DFT results

| crystal | symmetry | case | functional | calculated lowest direct band-gap energy E_dir [eV] |
|---|---|---|---|---|
| Zn2SnGeN4 | Pc | at 2.5 GPa | PBEsol | 0.799 |